Computed values

* CsIrPtAs2 (I-4m2): anisotropic Eliashberg theory in PBEsol superconducting temperature by anisotropic Eliashberg theory 4.9 K
* ThHfSn (P4/nmm): anisotropic Eliashberg theory in PBEsol superconducting temperature by anisotropic Eliashberg theory 0.0 K
* LiMgAgHg (F-43m): anisotropic Eliashberg theory in PBEsol superconducting temperature by anisotropic Eliashberg theory 0.3 K
* Nb<sub>5</sub>W (Cmmm): anisotropic Eliashberg theory in PBEsol superconducting temperature by anisotropic Eliashberg theory 8.0 K
* Sc<sub>2</sub>BeZn<sub>3</sub> (R-3m): anisotropic Eliashberg theory in PBEsol superconducting temperature by anisotropic Eliashberg theory 2.2 K
* HfTaNb<sub>4</sub> (P4/mmm): anisotropic Eliashberg theory in PBEsol superconducting temperature by anisotropic Eliashberg theory 18.1 K
* LiMgPtAl (F-43m): anisotropic Eliashberg theory in PBEsol superconducting temperature by anisotropic Eliashberg theory 0.0 K
* HfBeB (I4<sub>1</sub>md): anisotropic Eliashberg theory in PBEsol superconducting temperature by anisotropic Eliashberg theory 1.2 K
* LaRh<sub>2</sub>Si<sub>2</sub>N (I4/mmm): anisotropic Eliashberg theory in PBEsol superconducting temperature by anisotropic Eliashberg theory 2.3 K
* Ag3GeTe4 (I-42m): anisotropic Eliashberg theory in PBEsol superconducting temperature by anisotropic Eliashberg theory 0.0 K
* ThCo<sub>2</sub>B<sub>2</sub>C (I4/mmm): anisotropic Eliashberg theory in PBEsol superconducting temperature by anisotropic Eliashberg theory 0.0 K
* NaAuBi (F-43m): anisotropic Eliashberg theory in PBEsol superconducting temperature by anisotropic Eliashberg theory 0.0 K
* Hf4PdAl (I422): anisotropic Eliashberg theory in PBEsol superconducting temperature by anisotropic Eliashberg theory 5.3 K
* Pt<sub>7</sub>Al (P4/mmm): anisotropic Eliashberg theory in PBEsol superconducting temperature by anisotropic Eliashberg theory 0.9 K
* Th<sub>2</sub>Ni<sub>2</sub>SnBi (P-4m2): anisotropic Eliashberg theory in PBEsol superconducting temperature by anisotropic Eliashberg theory 0.3 K
* Li<sub>2</sub>IrN (Immm): anisotropic Eliashberg theory in PBEsol superconducting temperature by anisotropic Eliashberg theory 1.7 K
* IrCuBe<sub>2</sub> (Fm-3m): anisotropic Eliashberg theory in PBEsol superconducting temperature by anisotropic Eliashberg theory 0.0 K
* ZrZnGa<sub>2</sub> (P4/mmm): anisotropic Eliashberg theory in PBEsol superconducting temperature by anisotropic Eliashberg theory 0.0 K
* SrPtGe (P2<sub>1</sub>3): anisotropic Eliashberg theory in PBEsol superconducting temperature by anisotropic Eliashberg theory 0.0 K
* Li<sub>4</sub>Sr<sub>3</sub>Ge<sub>2</sub>Sb<sub>2</sub> (Immm): anisotropic Eliashberg theory in PBEsol superconducting temperature by anisotropic Eliashberg theory 0.0 K
* BaCuAg (P-6m2): anisotropic Eliashberg theory in PBEsol superconducting temperature by anisotropic Eliashberg theory 0.0 K
* FeB-type ThSi: anisotropic Eliashberg theory in PBEsol superconducting temperature by anisotropic Eliashberg theory 0.4 K
* RaAu (Cmcm): anisotropic Eliashberg theory in PBEsol superconducting temperature by anisotropic Eliashberg theory 0.0 K
* HfP (Fm-3m): anisotropic Eliashberg theory in PBEsol superconducting temperature by anisotropic Eliashberg theory 3.6 K